According to HSE06 band edges on the r2SCAN+rVV10 line-up, a metal-ferroelectric-metal stack of (001)-oriented Pca2_1 HfO₂ and Co-terminated CoSi₂(001) at zero bias (film thickness 8 cation planes, fluorite-structured CoSi₂ strained in-plane to match the film, atomically sharp interfaces, single-domain state, P measured from cubic fluorite) (remark: this method missed its lab check; the electrode is strained by up to 5.6%) has a hole barrier height for polarization directed toward the interface of 2.36 eV.